Calculated properties

crystal, space group, functional, volume [Å³/atom]
BaPuTiO6, P-31c, r2SCAN, 16.0
Sc3Si, P42/n, r2SCAN, 21.6
Pd2In, C2/m, r2SCAN, 16.5
CsLaTe4, P4/nbm, r2SCAN+rVV10, 39.1
Mg8RhPd2, Immm, r2SCAN, 18.2
Ti3Ni2Ru, P4/mmm, r2SCAN, 13.8
RbAgTe, P63/mmc, r2SCAN+rVV10, 33.4
(NH3)2·H2O, P21/c, r2SCAN+rVV10, 7.5
Sr4PdAu2, Cm, r2SCAN, 32.6
RaAl2Sb2O7, R32, r2SCAN, 17.8
Sr2LaAu3, Cmmm, r2SCAN, 27.5
Al2Se5, I4/m, r2SCAN+rVV10, 24.3
Rb2NaMnI6, R-3m, r2SCAN+U+rVV10, 40.0
CuCmOS, P4/nmm, r2SCAN, 15.8
Ag3RuCl7, Cm, r2SCAN+rVV10, 22.3
LaAu4In3, R-3m, r2SCAN, 22.4
Mg2Ir3Sn2, R-3m, r2SCAN, 17.7
Cu6Hg3Sb4S12, R3, r2SCAN, 21.8
BaF4, R-3m, r2SCAN, 14.1
Zr2Co2Ag, P4/mbm, r2SCAN, 16.7
AgInSnBr6, P42nm, r2SCAN+rVV10, 31.1
ZrNiAl, Pnma, r2SCAN, 15.9
SrCuBi, P-6m2, r2SCAN+rVV10, 27.6
Rb2PbCe2S6, C2/m, r2SCAN+rVV10, 30.9